Simulation summary

With r²SCAN+rVV10 shifted to the HSE06 gap, we obtain for CsTlSeO4 (#82) a long-wavelength refractive index of 1.64, a high-frequency dielectric constant ε_∞ of 2.70, an optical constant n at 589 nm of 1.67, a long-wavelength Δn of 0.021, a birefringence (λ = 589 nm) of 0.022 and an Abbe number V_d of 30.

With r²SCAN+rVV10, we obtain for C26H10F2N4Se2 (#2) a main component V_zz of the EFG tensor at Se of -45.4 ×10²¹ V/m², an EFG asymmetry (Se) of 0.75, a main component V_zz of the EFG tensor at F of 27.5 ×10²¹ V/m² and an EFG asymmetry (F) of 0.20.

With r2SCAN meta-GGA, we obtain for MnPd3Au2 (#65) an average partial charge on manganese by Bader partitioning of 0.94 e, an average partial charge on palladium by Bader partitioning of -0.19 e and an average partial charge on gold by Bader partitioning of -0.19 e.

Calculations on C4H10Cu2I2N2 (#15) with r²SCAN+rVV10 yield a number of electrons in occupied 2p states per C atom of 2.8, a normalized first moment of the occupied C 2p projected density of states about the VBM of -6.74 eV, a number of electrons in occupied 5p states per I atom of 5.5 and a normalized first moment of the occupied I 5p projected density of states about the VBM of -3.15 eV.

With r2SCAN meta-GGA, we obtain for Ir2B3 (#12) an average partial charge on iridium by Bader partitioning of -0.44 e and an average partial charge on boron by Bader partitioning of 0.29 e.

Calculations on C12H16BrNO3 (#2) with r²SCAN+rVV10 yield a magnitude of the Br quadrupole coupling constant of 534 MHz and a highest-frequency Br NQR line of 267 MHz.

With r²SCAN+rVV10, we obtain for CsRbK2OI2 (#107) a number of electrons in occupied 2p states per O atom of 5.4, a normalized first moment of the occupied O 2p projected density of states about the VBM of -0.28 eV, a number of electrons in occupied 5p states per I atom of 5.7 and a normalized first moment of the occupied I 5p projected density of states about the VBM of -3.30 eV.

Calculations on Ba2GaN (#62) with r²SCAN+rVV10 yield a number of electrons in occupied 2p states per N atom of 4.5 and a DOS-weighted average of E − E_F over occupied N 2p states of -2.34 eV.

Calculations on Sr2Mn3Bi2O2 (#139) with r2SCAN meta-GGA yield an average atomic basin volume of strontium from Bader analysis of 18.0 Å³, an average atomic basin volume of manganese from Bader analysis of 14.8 Å³, an average atomic basin volume of bismuth from Bader analysis of 38.6 Å³ and an average atomic basin volume of oxygen from Bader analysis of 14.8 Å³.

With r²SCAN+rVV10, we obtain for Cs3Ca2CuCl9 (#12) a net magnetization of 0.07 Bohr magnetons per atom.

With r2SCAN meta-GGA, we obtain for Ba2Cd(OH)6 (#14) an average volume per atom of 11.4 Å^3/atom.

Calculations on Tl2CeInCl6 (#14) with r²SCAN+U yield a number of electrons in occupied 5s states per In atom of 1.9, a normalized first moment of the occupied In 5s projected density of states about the VBM of -2.45 eV, a number of electrons in occupied 5p states per In atom of 0.7, a number of electrons in occupied 3p states per Cl atom of 5.4 and a normalized first moment of the occupied Cl 3p projected density of states about the VBM of -3.02 eV.